DFT results

* TiCd<sub>2</sub>Se<sub>2</sub>S<sub>2</sub> (No. 42), using the Cd<sub>2</sub>SnSe<sub>2</sub>S<sub>2</sub> cell parameters: GGA-PBEsol static dielectric constant 13.2
* LaLuV2O8 (I-4m2): r²SCAN unit-cell edge length a 7.247 Å, length of lattice vector c 6.376 Å, mass density 5.392 g/cm^3, mean nearest-neighbor separation 1.819 Å, smallest first-neighbour distance of lanthanum 2.396 Å, first-shell La bond distance (max.) 2.539 Å
* Al<sub>3</sub>GaBAs<sub>5</sub> (No. 160), biaxial ε<sub>∥</sub> = -2.25%, (0001) plane: GGA-PBEsol (remark: without LO-TO splitting) highest-frequency Γ mode without LO–TO splitting 635 1/cm
* CaLu2AlO (P4/mmm): AM05 V/N 19.7 Å3/atom
* 10H-SiC (No. 156): DD-r2SCANH calculated smallest valence-to-conduction band gap at the same k-point 4.484 eV; vs experimental value: SiC (cubic, F-43m): smallest direct gap = 6.0 eV (300 K)
* TaNb3 (Cmcm): optB88-vdW V/N 18.0 Å3/atom
* HfTaCoNi (Amm2): HSE calculated band gap 0.00 eV
* ordered Cd<sub>0.2</sub>Zn<sub>0.8</sub>Se<sub>0.2</sub>Te<sub>0.8</sub> (No. 160): r²SCAN lowest optical phonon frequency at Γ (imaginary shown as negative) 26.41 1/cm
* IrPtSi (No. 129): optB86b-vdW heat of formation -0.44 eV per atom
* Fe7Al2 (P-3m1), +2.4% biaxial strain in the (0001) plane: GGA-PBEsol (remark: without LO-TO splitting) highest-frequency Γ mode without LO–TO splitting 358 1/cm
* CrRh4 (I4/m), -1% uniaxial strain along [100]: SevenNet-0 (machine-learned potential) (remark: without LO-TO splitting) highest-frequency Γ mode without LO–TO splitting 204 1/cm
* ordered PdGe<sub>0.4</sub>Si<sub>0.6</sub> (No. 123): rev-vdW-DF2 N(E) within ~0.2 eV of E<sub>F</sub> 0.443 states/eV per atom